HSE06 run on anatase TiO2 [I41/amd], Y on Ti's site next to interstitial H, charge +1, spin 1/2, about Cs symmetry, nucleus: Ti with 6 O at 1.83 to 2.13 Å, 2.13 Å from the atom with the most spin (remark: a lower, rearranged state exists) finished: isotropic hyperfine parameter a for ⁴⁷Ti = 2.77 MHz, ⁴⁷Ti anisotropic hyperfine coupling b (A∥ = a + 2b) = -0.14 MHz, ⁴⁷Ti QCC = 30.1 MHz, EFG asymmetry parameter η = 0.46, spin-up minus spin-down electron count in the atom's Voronoi cell = -0.019 electrons, local s-channel spin population (PAW-sphere projection) = -0.001 electrons